Simulation summary

| Compound | Symmetry | Case | Functional | Remark | Result |
|---|---|---|---|---|---|
| rhombohedral HfTa3Ti6Ir2 | R3m, rhombohedral | - | r²SCAN+rVV10 | - | density of states within about 0.4 eV of the Fermi level 0.847 states/eV per atom |
| LaZnAs | Cmcm | - | DFT-PBEsol | - | density of states within about 0.4 eV of the Fermi level 0.381 states/eV per atom |
| trigonal TaNb5S6 | P-31m, trigonal | (0001)-plane biaxial strain: +3%, cell clamped out of plane | LDA (VWN) | - | density of states within about 0.4 eV of the Fermi level 0.668 states/eV per atom |
| Mg5CdPt4Au2 | I4/mmm | at 15 GPa | HSEsol | doubtful | density of states within about 0.4 eV of the Fermi level 0.188 states/eV per atom |
| cubic Mg4Au4GaSn3 | P-43m, cubic | keeping the Mg4Au4Al3Ga lattice | DFT (r2SCAN) | - | density of states within about 0.4 eV of the Fermi level 0.300 states/eV per atom |
| rhombohedral Ti2Cr3Mo | R-3m, rhombohedral | - | DFT (LDA) | - | density of states within about 0.4 eV of the Fermi level 0.703 states/eV per atom; energy of mixing from TiCr2 and TiMo2 in the Fd-3m structure 28.16 meV/atom |
| monoclinic Y4ZrScZn6 | C2/m, monoclinic | - | DFT (r2SCAN) | - | density of states within about 0.4 eV of the Fermi level 0.800 states/eV per atom |
| monoclinic Ni2PtB3 | C2/m, monoclinic | - | DFT-PBEsol | - | density of states within about 0.4 eV of the Fermi level 0.271 states/eV per atom; shear modulus (Hill average) 58.57 GPa; Young's modulus (Hill average) 161.0 GPa; highest zone-centre vibration of the computed cell 778.7 cm⁻¹; energy of mixing from PtB and NiB in the R-3m structure -11.96 meV/atom; Poisson's ratio (Hill average) 0.375 |